## thermal ALD of Mo on Mo(110) from Mo(C6H6)(CO)3, then (CH3)2NNH2, doses: 10 Pa for 2 s then 100 Pa for 10 s, with 5 s purges
a mean-field microkinetic model on r²SCAN+rVV10//rev-vdW-DF2 (worse than guessing on published processes) results
remark: this model missed its lab check; the model has no sink for the precursor's carbon, so any that stays limits growth; no growth of Mo, with solid C favoured; that may be false, as this functional puts deposition too far uphill; the lack of growth may be false, as a ligand can't leave in the model
net Mo growth per cycle (200 °C): 0.00 atoms/nm²